First-principles data

Fe₃ZnAl₄ (space group Im3̄m) was studied in PBEsol, where its calculated band gap equals 0.00 eV. Within r2SCAN+rVV10, ScBi₃As₄ (space group P3m1) is found to have a volume of 25.9 Å³/atom. Sc₂Ag₃Sb₃ (space group P4mm) was studied in r2SCAN+rVV10, where its formation energy equals -0.49 eV/atom. Within r2SCAN, Nb₆Mn₆BeSi₃BP (space group P3) is found to have a formation energy of -0.55 eV/atom. ditungsten trinitride (W₂N₃) (space group P6̄2m) was studied in r2SCAN, where its formation energy equals -0.50 eV/atom. TiTaO₃ (space group P1) was studied in r2SCAN+U, where its volume equals 11.5 Å³/atom. TaCrRu₂ (space group Fm3̄m) was studied in r2SCAN, where its density equals 12.26 g/cm³, its energy above competing phases equals 61 meV/atom, its cohesive energy equals 6.21 eV/atom and its states at Fermi level equals 1.04 per eV per atom. Within r2SCAN+rVV10, Al₂TiS₄ (space group Cmcm) is found to have a formation energy of -1.34 eV/atom. Cu₂Ga (space group R3̄m) (no spin) was studied in r2SCAN, where its density equals 8.25 g/cm³, its cohesive energy equals 3.60 eV/atom and its states at Fermi level equals 0.265 per eV per atom. FeHfZrS₅ (space group Pc) was studied in r2SCAN+rVV10, where its density equals 4.68 g/cm³, its energy above competing phases equals 9 meV/atom, its cohesive energy equals 5.60 eV/atom and its states at Fermi level equals 0.10 per eV per atom. Within r2SCAN+rVV10, ordered Sc₂RuCd₀.₅Zn₀.₅ (space group P4/mmm) is found to have a density of 6.47 g/cm³, an energy above competing phases of 26 meV/atom, a cohesive energy of 4.68 eV/atom and a states at Fermi level of 0.56 per eV per atom. ordered LaBeGe₀.₅Si₀.₅ (space group P6₃mc) was studied in r2SCAN, where its shear modulus equals 69.1 GPa and its Young's modulus equals 162 GPa. Ba2Sr2Ca(BO3)3Cl (space group C2221) was studied in DD-RSH-CAM with spin-orbit coupling, where its calculated excess of the least direct gap over the band gap by DD-RSH-CAM equals 0.09 eV. Within r2SCAN, zinc-blende Ge₀.₅Si₀.₅ (no spin) is found to have a volume of 21.3 Å³/atom. nickel chloride (NiCl₂) (space group Fd3̄m) was studied in r2SCAN+U+rVV10, where its largest atomic moment equals 1.67 μB, its magnetisation equals 0.39 T and its lead of parallel spins over the best other order equals 2.8 meV per magnetic atom. When NiCl2 (CdCl2 type, R-3m) is measured, the ordered moment is 2.11 μB (for Ni). Zr₄PtSi₄ (space group C2/m) was studied in r2SCAN, where its volume equals 17.3 Å³/atom. Sr₃Tc₂O₇ (space group I4/mmm) was studied in HSE06, where its calculated least direct gap equals 3.16 eV, its density equals 5.96 g/cm³ and its energy above competing phases equals -2 meV/atom. Within r2SCAN+rVV10, GaSi2Sb (space group P63mc) is found to have a formation energy of 0.03 eV/atom. BaRh₂Ge₂As₄ (space group P3̄m1) was studied in r2SCAN, where its density equals 7.11 g/cm³, its energy above competing phases equals 240 meV/atom, its cohesive energy equals 3.99 eV/atom and its states at Fermi level equals 0.47 per eV per atom. Cr2Se2S (space group Pbcn) (transition: Curie) was studied in HSE06 fit to orders, where its mean-field Curie temperature by the fit to orders in HSE06 equals 446 K, its Curie-Weiss temperature by the fit to orders in HSE06 equals 446 K, its magnon bandwidth by the fit to orders in HSE06 equals 109 meV and its spin-wave stiffness by the fit to orders in HSE06 equals 218 meV Å². magnesium sulfide (MgS) (space group P6₃/mmc) was studied in r2SCAN+rVV10, where its magnetic moment equals 0.00 μB/atom. The (130) surface of mercuric fluoride (HgF₂) (space group Cmce) was studied in r2SCAN (remark: perhaps lowered by a distortion), where its surface energy equals 0.40 J/m2. Within PBEsol, Mn₂Fe₅Be₆ (space group R3̄m) is found to have a formation energy of -0.13 eV/atom. VNiC (space group P4/nmm) was studied in r2SCAN, where its magnetic moment equals 0.00 μB/atom. Within r2SCAN+rVV10, CuMgGe₃N₅ (space group P2₁/c) is found to have a volume of 11.9 Å³/atom. PtSiO4 (space group P21/c) was studied in r2SCAN, where its magnetic moment equals 0.00 μB/atom. ZnGa₂SiO₆ (space group P4/nmm) was studied in r2SCAN, where its magnetic moment equals 0.00 μB/atom. TiWO₅ (space group P1̄) was studied in r2SCAN, where its density equals 5.89 g/cm³, its energy above competing phases equals 19 meV/atom and its cohesive energy equals 6.56 eV/atom. Ru3Ir (space group P63/mmc) was studied in r2SCAN, where its bulk modulus equals 353 GPa. Mg₂Fe₂SnRu₂O₁₂ (space group C2/m) was studied in r2SCAN, where its bulk modulus equals 132 GPa. Within r2SCANh, Rb₃Bi₂CuS₅ (space group P2/c) is found to have a calculated least direct gap of 1.50 eV, a density of 4.66 g/cm³ and an energy above competing phases of 37 meV/atom. Within HSE06, Cd₃CoCr₈S₁₆ (space group P6₃mc) is found to have a calculated band gap of 1.90 eV.